First-principles data

compound, symmetry, system, method, result
Bi3SiS6, P-1, -, r2SCAN+rVV10, volume 25.1 Å³ per atom
BaPd3Cu2, P6/mmm, neutral Ba vacancy, DFT (PBEsol), vacancy-induced change in total magnetic moment 0.00 μB
TaNbN, P4/nmm, -, DFT (r2SCAN), density ρ 12.18 g/cm^3; energy relative to the most stable decomposition products 227 meV per atom; cohesive energy 7.18 eV atom⁻¹; electronic DOS g(E_F) 0.51 per eV per atom
Mn1 O32 Sn15, Fmmm, -, B3LYP, E_form -1.66 eV atom⁻¹
Hf2 Si1(001) surface, I4/mcm, -, DFT (PBEsol), surface formation energy 2.47 J m-2
O1 Si1 Zr3, Cmcm, -, r2SCAN+rVV10, shear modulus 94 GPa; Young's modulus 238 GPa
xenotime-type ScPO4, -, -, DFT (r2SCAN), magnetic moment 0.00 μB per atom
TiSn2O6, P42/mnm, -, hybrid DFT (HSE06), calculated band gap E_g 3.56 eV